DFT results

When TaScCa2O6 [Fm-3m, #225] is calculated with r²SCAN+D3(BJ)-ATM, the highest zone-centre vibration of the computed cell is 927.2 cm⁻¹.
When PdInF3 [Pm-3m, #221] is calculated with DFT (LDA), the highest zone-centre vibration of the computed cell is 512.8 cm⁻¹.
We ran hybrid DFT (HSE06) on Sn3La2SiSb2 [Fmmm, #69] and found that its highest zone-centre vibration of the computed cell is 154.7 cm⁻¹.
When Li4Ge4As3P [R3m, #160] is calculated with DFT (r2SCAN), the highest zone-centre vibration of the computed cell is 330.0 cm⁻¹.
We ran DFT (r2SCAN) on SnO2 [P42/nmc] and found that its highest zone-centre vibration of the computed cell is 735.8 cm⁻¹.
When Li3Fr2Br5 [C2/m, #12] is calculated with DFT-PBEsol, the highest zone-centre vibration of the computed cell is 340.8 cm⁻¹ and the hole mass (harmonic mean over directions) is 1.135 m_e.
We ran PET-OMat-S (machine-learned potential) on WMo2 [Fmmm] and found that its highest zone-centre vibration of the computed cell is 261.2 cm⁻¹.
We ran MACE-MPA-0 (machine-learned potential) on Bi2AlScO6 [Cm, #8] and found that its highest zone-centre vibration of the computed cell is 567.3 cm⁻¹.
We ran HSEsol on chalcopyrite ZnGeAs2 [I-42d] and found that its highest zone-centre vibration of the computed cell is 285.3 cm⁻¹.
We ran DFT (LDA) on InSiS3 [C2/m] and found that its highest zone-centre vibration of the computed cell is 583.2 cm⁻¹.
When CdMg3S4 [P-43m, #215] is calculated with DFT-PBEsol, the highest zone-centre vibration of the computed cell is 340.3 cm⁻¹ and the energy of mixing from MgS and CdS in the F-43m structure is -0.716 meV/atom.
We ran DFT-PBEsol on RhNaRb2I5Br [Cm, #8] and found that its highest zone-centre vibration of the computed cell is 225.8 cm⁻¹ and its energy of mixing from Rb2NaRhBr6 and Rb2NaRhI6 in the P-3m1 structure is 1.825 meV/atom.
When MgB2Se2S2 [Cm, #8] is calculated with DFT (r2SCAN), the highest zone-centre vibration of the computed cell is 757.8 cm⁻¹ and the energy of mixing from MgB2S4 and MgB2Se4 in the I4/m structure is 6.888 meV/atom.
When Ba2H2AtCl [P4mm] is calculated with DFT (r2SCAN), the highest zone-centre vibration of the computed cell is 985.9 cm⁻¹.
We ran DFT-PBEsol on bismuth oxyselenide (Bi2O2Se) [I4/mmm, #139] and found that its highest zone-centre vibration of the computed cell is 497.6 cm⁻¹.
We ran hybrid DFT (HSE06) on SnZrO4 [C2/m, #12] and found that its highest zone-centre vibration of the computed cell is 862.9 cm⁻¹ and its energy of mixing from SnO2 and ZrO2 in the C2/m structure is -15.59 meV/atom.
We ran DFT (r2SCAN) on ZnNiCoTi [F222, #22] and found that its highest zone-centre vibration of the computed cell is 310.6 cm⁻¹.
When NaFrSe [P4/nmm, #129] is calculated with DFT-PBEsol, the highest zone-centre vibration of the computed cell is 197.0 cm⁻¹.
We ran PET-OMat-S (machine-learned potential) on Co2ZrGe [Immm, #71] and found that its highest zone-centre vibration of the computed cell is 236.3 cm⁻¹.
When GaAlPt2Ge2 [P-4m2, #115] is calculated with PET-OMat-S (machine-learned potential), the highest zone-centre vibration of the computed cell is 270.5 cm⁻¹ and the energy of mixing from PtGaGe and PtAlGe in the F-43m structure is -1.211 meV/atom.
We ran DFT (r2SCAN) on Rb2LuGaBr5Cl [P1] and found that its highest zone-centre vibration of the computed cell is 237.4 cm⁻¹.
We ran hybrid DFT (HSE06) on SbGaO3 [Pcca, #54] and found that its highest zone-centre vibration of the computed cell is 814.5 cm⁻¹.
We ran DFT (r2SCAN) on stannite-type silver zinc tin sulfide and found that its highest zone-centre vibration of the computed cell is 337.6 cm⁻¹.
When Ba3BrCl5 [Amm2, #38] is calculated with DFT (r2SCAN), the highest zone-centre vibration of the computed cell is 208.0 cm⁻¹ and the energy of mixing from BaBr2 and BaCl2 in the P-62m structure is 18.37 meV/atom.
When CsGeSeS2 [P1, #1] is calculated with DFT (r2SCAN), the highest zone-centre vibration of the computed cell is 480.5 cm⁻¹.
We ran DFT-PBEsol on PbSr2GeO4 [Pmm2, #25] and found that its highest zone-centre vibration of the computed cell is 715.9 cm⁻¹.
When Ag2BaGeSi [Fmm2, #42] is calculated with PET-OMAD-S (machine-learned potential), the highest zone-centre vibration of the computed cell is 287.2 cm⁻¹.
When mercury selenide (HgSe) [C2/m, #12] is calculated with r²SCAN+rVV10, the highest zone-centre vibration of the computed cell is 200.5 cm⁻¹.
We ran HSE03 on CrRb2F5 [P4/mmm, #123] (under biaxial strain of +3% in the (001) plane) and found that its highest zone-centre vibration of the computed cell is 612.5 cm⁻¹, its largest spin moment on one atom is 2.566 μB, its energy relative to the unstrained cell is 4.507 meV/atom and its mean in-plane stress, positive in tension is 1.185 GPa.
We ran DFT (r2SCAN) on Tl2S [P-3m1] and found that its highest zone-centre vibration of the computed cell is 213.9 cm⁻¹.
When LiSrCuCl5F [P1] is calculated with hybrid DFT (HSE06), the highest zone-centre vibration of the computed cell is 369.8 cm⁻¹, the largest spin moment on one atom is 0.924 μB and the energy of mixing from LiSrCuF6 and LiSrCuCl6 in the P312 structure is 2.391 meV/atom.
When GaAlTe2Se [Cmc21] is calculated with MACE-MPA-0+D3(BJ) (machine-learned potential), the highest zone-centre vibration of the computed cell is 267.0 cm⁻¹ and the energy of mixing from GaAlSe3 and GaAlTe3 in the Cmc21 structure is 6.521 meV/atom.